Computed values

tungsten molybdenum selenide WMoSe4, 2D sheet, isotropic in-plane strain of +3%; RPBE; ionization energy: 5.20 eV